DFT results

crystal & system & functional & remark & ¹⁷O quadrupolar coupling constant C_Q [MHz] & asymmetry parameter η of the electric field gradient tensor \\
\hline
low-density a-InGaZnO₄ (ρ = 5.24 g/cm³) & O atom (bonded to 1 In, 1 Ga and 2 Zn; 2.67 Å from the defect) at interstitial H (charge +1; as a hydroxyl; nearest metals Ga at 2.4 Å, Zn at 2.4 Å, In at 3.1 Å, Ga at 3.3 Å and Ga at 3.3 Å) & r²SCAN & such values missed their lab check; a learned potential made the glass & 2.90 & 0.50 \\